TiTaNb2C3(11-20) [R3m, no. 160], 7.8 Å thin film by HSE03 => density of states within about 0.2 eV of the Fermi level 0.438 states/eV per atom
TiNb2Cu [P4mm] by PET-MAD-S 1.6 (machine-learned potential) => lowest optical phonon at the zone centre (negative if imaginary) 124.6 cm⁻¹
Ti2VCN2(110) [I4/mmm, no. 139], 8.3 Å thin film by r²SCAN => surface energy 1.50 J/m2
Ti2Sn [P63/mmc], Ta substituting for Ti (11-fold site), 1 in 24 by r²SCAN => lattice constant a 4.741 Å, lattice constant c 5.620 Å, mean distance from the doped site to its 11 nearest neighbours 2.942 Å, change in volume per atom 0.288 %
Sr3Sn12P2Se13 [P1], far pair by HSE06 => theoretical widest gap near the Fermi level 0.403 eV, theoretical gap between filled and empty levels 0.000 eV
Ge2MnSe4 [R-3m, no. 166], manganese-site tantalum (Ta_Mn), substitution level 1/4 by r2SCAN+rVV10 => substitution energy -0.19 eV
Pt2CuS4 [P2/m], Pd substituting for Cu, 1 in 4 by r²SCAN => theoretical gap between filled and empty levels 0.000 eV
LaCoC(010) [P21/c, no. 14], 12.5 Å thin film by HSE12s+SOC => work function 2.49 eV
W2Mo3S5Se5 [Cm, no. 8], two-dimensional crystal, 2-layer slab by vdW-DF2 (remark: doubtful) => ionization energy 5.67 eV
BaCaCdAsBi [Cmc21, no. 36] by GGA-PBEsol => energy of formation -0.88 eV/atom
Ag2Sn2SiGeSe8 [C2, no. 5] by HSE12 (remark: doubtful: the cell and its end members may not have kept one structure) => energy of mixing from AgSnSiSe4 and AgSnGeSe4 in the I-4 structure 0.220 meV/atom
Ti5ZnGa2(100) [I4/mmm, no. 139], 4.0 Å thin film by GGA-PBEsol => surface energy 1.81 J/m2